Computed values

[r2SCAN] amorphous indium gallium zinc oxide with an atomic ratio of In:Ga:Zn = 2:3:1, O atom (bonded to 1 In, 2 Ga and 1 Zn; 3.04 Å from the defect) at an O vacancy holding one H (charge +1; as H on metal; the missing O was bonded to 1 In, 1 Ga and 2 Zn; nearest metals Zn at 1.9 Å, Zn at 2.0 Å, Ga at 2.1 Å, In at 2.4 Å and In at 3.3 Å) (remark: not checked against measurements; a learned potential made the glass; without the cell's charged background, about 0.2 eV higher per unit of positive charge; with the core hole its sign may differ): initial-state O 1s binding-energy shift (relative to its element's mean in the defect-free film) = 0.74 eV, initial-state O 1s binding-energy shift (relative to the same atom without the defect) = 0.07 eV
[r2SCAN] amorphous indium gallium zinc oxide with an atomic ratio of In:Ga:Zn = 2:1:3, O atom (bonded to 4 Zn; 3.47 Å from the defect) at an O vacancy (charge +2; the missing O was bonded to 2 In and 1 Zn; nearest metals Zn at 2.3 Å, In at 2.3 Å, In at 2.8 Å, In at 3.1 Å and In at 3.2 Å) (remark: not checked against measurements; a learned potential made the glass; without the cell's charged background, about 0.2 eV higher per unit of positive charge; with the core hole its sign may differ): initial-state O 1s binding-energy shift (relative to its element's mean in the defect-free film) = -0.59 eV, initial-state O 1s binding-energy shift (relative to the same atom without the defect) = -0.08 eV
[r2SCAN] amorphous In-Ga-Zn oxide (In:Ga:Zn = 3:1:1), O atom (bonded to 1 In, 1 Ga and 1 Zn; 2.87 Å from the defect) at an O vacancy holding one H (charge +1; as H on metal; the missing O was bonded to 3 In; nearest metals In at 2.0 Å, In at 2.1 Å, In at 2.3 Å, Zn at 2.8 Å and Ga at 3.3 Å) (remark: not checked against measurements; a learned potential made the glass; includes a lasting rearrangement of the glass; without the cell's charged background, about 0.2 eV higher per unit of positive charge; with the core hole its sign may differ): initial-state O 1s binding-energy shift (relative to its element's mean in the defect-free film) = 0.01 eV, initial-state O 1s binding-energy shift (relative to the same atom without the defect) = 0.09 eV
[r2SCAN] amorphous indium gallium zinc oxide with an atomic ratio of In:Ga:Zn = 1:3:6, O atom (bonded to 2 Ga and 1 Zn; 1.87 Å from the defect) at an O vacancy holding two H (charge +2; as one H on metal and a hydroxyl; the missing O was bonded to 1 Ga and 3 Zn; nearest metals Ga at 1.6 Å, Zn at 2.1 Å, Zn at 2.1 Å, Zn at 2.6 Å and In at 3.4 Å) (remark: not checked against measurements; a learned potential made the glass; without the cell's charged background, about 0.2 eV higher per unit of positive charge; with the core hole its sign may differ): initial-state O 1s binding-energy shift (relative to its element's mean in the defect-free film) = 0.74 eV, initial-state O 1s binding-energy shift (relative to the same atom without the defect) = 0.27 eV
[r2SCAN] a-InGaO (In:Ga = 1:5), O atom (bonded to 3 Ga; 3.69 Å from the defect) at an O vacancy (charge +2; the missing O was bonded to 3 Ga; nearest metals Ga at 1.9 Å, Ga at 1.9 Å, Ga at 2.0 Å, Ga at 3.5 Å and Ga at 3.6 Å) (remark: not checked against measurements; a learned potential made the glass; without the cell's charged background, about 0.2 eV higher per unit of positive charge; with the core hole its sign may differ): initial-state O 1s binding-energy shift (relative to its element's mean in the defect-free film) = -0.14 eV, initial-state O 1s binding-energy shift (relative to the same atom without the defect) = 0.30 eV
[r2SCAN] amorphous indium gallium zinc oxide with an atomic ratio of In:Ga:Zn = 1:2:1, O atom (bonded to 1 In and 2 Ga; 2.94 Å from the defect) at an O vacancy holding one H (charge -1; as H on metal; the missing O was bonded to 2 Ga and 1 Zn; nearest metals Ga at 1.4 Å, Ga at 2.1 Å, Zn at 2.6 Å, Ga at 2.9 Å and Ga at 3.1 Å) (remark: not checked against measurements; a learned potential made the glass; it may ionize in a larger cell; metals trap two of the electrons, and in HSE06 such forms are almost never as stable as charge +1; without the cell's charged background, about 0.2 eV higher per unit of positive charge; with the core hole its sign may differ): initial-state O 1s binding-energy shift (relative to its element's mean in the defect-free film) = -0.29 eV, initial-state O 1s binding-energy shift (relative to the same atom without the defect) = -0.28 eV
[r2SCAN] a-InGaO (In:Ga = 2:1), O atom (bonded to 3 In and 1 Ga; 2.79 Å from the defect) at an O vacancy holding one H (charge +1; as H on metal; the missing O was bonded to 2 In and 1 Ga; nearest metals Ga at 1.9 Å, In at 2.1 Å, In at 2.2 Å, In at 3.4 Å and In at 3.6 Å) (remark: not checked against measurements; a learned potential made the glass; without the cell's charged background, about 0.2 eV higher per unit of positive charge; with the core hole its sign may differ): initial-state O 1s binding-energy shift (relative to its element's mean in the defect-free film) = 0.68 eV, initial-state O 1s binding-energy shift (relative to the same atom without the defect) = 0.18 eV
[r2SCAN] a-InZnO (In:Zn = 1:5), O atom (bonded to 1 In and 2 Zn; 2.93 Å from the defect) at interstitial H (charge -1; as H on metal; nearest metals Zn at 1.7 Å, Zn at 1.7 Å, Zn at 2.1 Å, Zn at 2.6 Å and In at 3.1 Å) (remark: not checked against measurements; a learned potential made the glass; usually not the lowest form at this charge; without the cell's charged background, about 0.2 eV higher per unit of positive charge; with the core hole its sign may differ): initial-state O 1s binding-energy shift (relative to its element's mean in the defect-free film) = -0.43 eV, initial-state O 1s binding-energy shift (relative to the same atom without the defect) = 0.01 eV